First-principles data

crystal  symmetry  system  theory  remark  result
LaCu4Al  Cmmm, #65  -  DFT (PBEsol)  -  D(E) averaged from about 0.4 eV below to about 0.4 eV above E_F 0.538 states/eV per atom
ZrRuFeSn  F-43m, #216  -  MACE-MPA-0 (machine-learned potential)  -  E_f -0.37 eV per atom
NaBa3Ru2O9  P-3m1, #164  neutral C interstitial, 30-atom cell, from the pure elements  DFT (PBEsol)  -  energy of formation 1.37 eV
CaW2B6  Immm, #71  -  r2SCAN+SOC  -  D(E) averaged from about 0.4 eV below to about 0.4 eV above E_F 0.262 states/eV per atom
CsBC2F8 (010)  P2_1/m, #11  7.5 Å film  DFT (PBEsol)  -  E_vac − E_CBM 1.21 eV
MgCoNi2N  P2/m, #10  C-for-N substitution, 1 in 6  r2SCAN meta-GGA  -  D(E) averaged from about 0.4 eV below to about 0.4 eV above E_F 0.470 states/eV per atom; spin polarization ratio near the Fermi energy -22.92 %; total magnetic moment per cell 11.43 Bohr magnetons; highest spin moment of any atom 1.540 Bohr magnetons
Ca3Mg4Sc (110)  P4/mmm, #123  10.7 Å film  PET-OMAD-S (machine-learned potential)  -  surface energy γ 0.61 J m⁻²
Ga2AlN2As  P3m1, #156  Zn-for-Al substitution (3-fold site), 1 in 6  HSE06 hybrid DFT  -  D(E) averaged from about 0.4 eV below to about 0.4 eV above E_F 0.061 states/eV per atom
NiAsO4  I4_1md, #109  -  TM  -  computed band gap 0.00 eV
Nb  Cccm  -  HSE12s+SOC  -  D(E) averaged from about 0.2 eV below to about 0.2 eV above E_F 0.805 states/eV per atom
Cd2Zn5S5Se2  R3m, #160  neutral Zn vacancy (site 1 of 5), 42-atom cell  PBEsol+D3(BJ)  doubtful: the moment doesn't fit the electron count, so bands are partly filled on this k-mesh  total magnetic moment per cell 0.901 Bohr magnetons; highest spin moment of any atom 0.165 Bohr magnetons
MgZn3SeTe3  Pmm2  neutral Te vacancy (next to 4 Zn), 32-atom cell, from the pure elements  HSE06 hybrid DFT  -  energy of formation 3.40 eV